K3LiU3S8 (#166) by r²SCAN+rVV10 => heat of formation -1.71 eV/atom
Cs2Hg2GeBr4 (#139) by r²SCAN+rVV10 => heat of formation -1.11 eV/atom
Mg8AuGa2 (#71) by r2SCAN meta-GGA => heat of formation -0.20 eV/atom
LiCe2ScS5 (#36) by r2SCAN meta-GGA => heat of formation -2.19 eV/atom